| Crystal | Symmetry | Theory | Result |
|---|---|---|---|
| UNpCl6 | R-3 | HSE06 | calculated smallest direct gap 2.75 eV |
| Ta3W | Cmcm | r2SCAN | calculated energy gap including spin-orbit interaction 0.00 eV |